{"formula": "tetragonal Sc₄RhPd₃", "sg": "P4/mmm, no. 123", "xc": "DFT-HSE06", "remark": "doubtful", "density of electronic states g(E) within roughly 0.2 eV on either side of the Fermi level [states/eV per atom]": 0.430}
{"formula": "orthorhombic Al₆As₅Sb", "sg": "Pmm2, no. 25", "xc": "DFT-r2SCAN", "E_form [eV atom⁻¹]": -0.55}
{"formula": "half-Heusler YPdSb", "case": "under biaxial strain of -3.6% in the (001) plane", "xc": "B3LYP", "computed minimum vertical band gap [eV]": 1.597}
{"formula": "orthorhombic RuN₂", "sg": "Pnnm, no. 58", "xc": "DFT-r2SCAN", "cell volume per atom [Å³ per atom]": 9.0}
{"formula": "cubic Co₂FeAl", "sg": "Fm3̄m, no. 225", "case": "+1.5% uniaxial deformation along [111], cell otherwise fixed", "xc": "DFT-r2SCAN", "nearest-neighbor distance averaged over all atoms [Å]": 2.454, "min. Al–1NN distance [Å]": 2.455, "d_max from Al to its first coordination shell [Å]": 2.485}
{"formula": "tetragonal NaHS", "sg": "I4/m, no. 87", "case": "under biaxial strain of -2.4% in the (001) plane", "xc": "DFT-PBEsol", "remark": "without LO-TO splitting", "maximum zone-center phonon frequency (no LO-TO splitting) [cm^-1]": 2236}
{"formula": "tetragonal ScZrCdZn", "sg": "P4mm, no. 99", "xc": "DFT-HSE06", "remark": "doubtful: it includes the strain energy of another functional's geometry", "E_form [eV atom⁻¹]": -0.28}
{"formula": "orthorhombic Ti₂VSi₃", "sg": "Amm2, no. 38", "case": "external pressure of 4 GPa", "xc": "HISS", "density of electronic states g(E) within roughly 0.2 eV on either side of the Fermi level [states/eV per atom]": 0.278}
{"formula": "Sr2Ag2AsPO8", "sg": "Amm2", "case": "-1% uniaxial strain along [010]", "xc": "DFT-r2SCAN", "computed bandgap energy [eV]": 2.14}
{"formula": "orthorhombic NbAu₅", "sg": "Cmmm, no. 65", "xc": "MACE-MPA-0 (machine-learned potential)", "remark": "doubtful: it relaxed to a cell whose proportions differ from the given one's by over 8%; without LO-TO splitting", "maximum zone-center phonon frequency (no LO-TO splitting) [cm^-1]": 146}
{"formula": "tetragonal ordered Sn₀.₅Ge₀.₅S₂", "sg": "I4̄, no. 82", "xc": "HSEsol", "computed bandgap energy [eV]": 3.13}
{"formula": "tetragonal Ti₄Fe", "sg": "I4/m, no. 87", "case": "external pressure of 12 GPa", "xc": "rev-vdW-DF2", "computed bandgap energy [eV]": 0.00}